First-principles data

compound & space group & method & result \\
\hline
InZrS$_2$ & #166 & r2SCAN+rVV10 & ρλ along the worst axis 56.9 ×10⁻¹⁶ Ω m² \\
CsNa$_2$NpO$_5$ & #71 & r2SCAN shifted to the HSE06 gap+SOC & refractive index at 589 nm for light polarized along a 1.95; index of refraction for b-polarized light (589 nm) 1.97; index of refraction for c-polarized light (589 nm) 1.97 \\
monoclinic C14H14AgN5O2 & P2/c & r2SCAN+rVV10 & electric field gradient V$_{zz}$ at Ag 18.1 ×10²¹ V/m²; silver electric field gradient (EFG) asymmetry parameter 0.82; electric field gradient V$_{zz}$ at O -18.3 ×10²¹ V/m²; oxygen electric field gradient (EFG) asymmetry parameter 0.61; O quadrupolar coupling magnitude 11.3 MHz; max. NQR freq. (O) 3.20 MHz \\
Ta$_4$N$_5$ & #87 & r2SCAN meta-GGA & electric field gradient V$_{zz}$ at Ta 2.45 ×10²¹ V/m²; tantalum electric field gradient (EFG) asymmetry parameter 0.35; Ta quadrupolar coupling magnitude 188 MHz; max. NQR freq. (Ta) 39.7 MHz \\